When PbFCl-type PrOCl (P4/nmm) is calculated with r2SCAN meta-GGA (remark: 4f moments left out), the magnetic moment per atom is 0.00 Bohr magnetons per atom.